Computed values

Nb3Mo3C4 [P4mm], at 7.5 GPa by r2SCAN -> lattice parameter a 3.106 Å, unit-cell parameter c 12.42 Å, density ρ 8.515 g/cm3, nearest-neighbor distance averaged over all atoms 2.093 Å, shortest C–neighbor distance in the first coordination shell 2.039 Å, longest C bond length in the first coordination shell 2.198 Å
orthorhombic tin silicide Sn₂Si [Imma], -0.5% uniaxial strain along [010] by PBE -> electronic density of states near the Fermi level (within about 0.2 eV) 0.111 states/eV per atom, E_strain 0.184 meV per atom, uniaxial tensile stress (negative in compression) -0.350 GPa
hexagonal TiMoRu₆ intermetallic [P6̄m2] by MACE-MPA-0 (machine-learned potential) -> heat of formation -0.14 eV atom⁻¹
copper bismuth chloride CuBiCl₄, sheet by PBEsol -> ionization potential (IP) 4.98 eV